DFT results

Q: What does RPBE give for one Ni adatom on strained W(110) (ε_xx = ε_yy = +1.5%) (remark: not checked against measurements)?
A: The lowest hopping diffusion barrier is 0.431 eV.

Task: estimate the r2SCAN+rVV10 result for Os_1 on Ir(100) (remark: this method missed its lab check on barriers).
Answer: lowest hopping diffusion barrier 1.428 eV and E_exch, barrier for swapping with a top-layer atom 0.587 eV

Q: What does r2SCAN+rVV10 give for an isolated Co atom on Cu(100) precovered with 1/4 monolayer of S (remark: not checked against measurements; the added element's arrangement is assumed)?
A: The lowest hopping diffusion barrier is 0.896 eV.

Task: estimate the RPBE result for one Ir adatom on strained Ag(111) (ε_xx = ε_yy = +1.5%) (remark: not checked against measurements; functionals disagree on its spin).
Answer: lowest hopping diffusion barrier 0.064 eV and E_exch, barrier for swapping with a top-layer atom 0.580 eV

Task: estimate the r2SCAN+rVV10 result for an isolated W atom on Rh(111) precovered with 1/4 monolayer of O (remark: not checked against measurements; the adatom is metastable, as it's lower once it enters or rearranges the surface; it may sink or react before it hops; the slab's magnetism may be an artefact; the added element's arrangement is assumed).
Answer: lowest hopping diffusion barrier 0.192 eV

Q: What does GGA-PBEsol give for one Au adatom on the Al(111) surface biaxially compressed by 3% (remark: not checked against measurements)?
A: The lowest hopping diffusion barrier is 0.094 eV and the E_exch, barrier for swapping with a top-layer atom is 0.529 eV.

Q: What does r2SCAN+rVV10 give for F_1 on Mo(100) (remark: this method missed its lab check on barriers; the slab's magnetism may be an artefact)?
A: The lowest hopping diffusion barrier is 0.173 eV.

Q: What does GGA-PBEsol give for a single Os adatom on Ru(0001) (remark: the same calculation in r2SCAN+rVV10 missed its lab check on barriers)?
A: The lowest hopping diffusion barrier is 0.687 eV.